First-principles data

* MgPt2Si2 (100) in C2/m, t_film = 9.9 Å: r2SCAN+SOC WF 4.24 eV
* Pt6Cu5Sb (001) in Immm, t_film = 17.8 Å: r2SCAN+SOC WF 5.09 eV
* Sc2ZrIn in I4/mmm, (100) surface, 6.6 Å film: r2SCAN WF 3.38 eV
* NbCu2 (10-10) in P6/mmm, t_film = 11.0 Å: r2SCAN+D3(BJ)-ATM WF 5.14 eV
* Sr4Ag (001) in I4/m, t_film = 8.1 Å: r2SCAN WF 2.65 eV
* NbW2Ge2Si4 (110) in I4mm, t_film = 4.6 Å: r2SCAN WF 4.50 eV
* Co2PtNi3 (010) in Amm2, t_film = 3.9 Å: HSEsol (remark: doubtful: the run may have ended in a false, metastable or unconverged electronic or spin state) WF 4.54 eV
* ScNiGe (010) in Pnma, t_film = 6.1 Å: PBEsol WF 4.26 eV